DFT results

Q: What does revPBE give for Ni2RuPtSi2Ge2 (Pm, no. 6) (m/n superlattice, m = 1, n = 1) (remark: doubtful: it includes the strain energy of another functional's geometry)?
A: The enthalpy of formation is -0.40 eV atom⁻¹.